DFT results

DFT (r2SCAN) predicts that epsilon-Ag2V4O11 (at 300 kelvin) has a lattice thermal conductivity κL of an individual 100 nm crystallite along the a axis of 1.0 W/m-K, a lattice thermal conductivity κL of an individual 100 nm crystallite along the b axis of 2.9 W/m-K and a phonon thermal conductivity in the c direction inside one 100 nm grain of 1.0 W/m-K.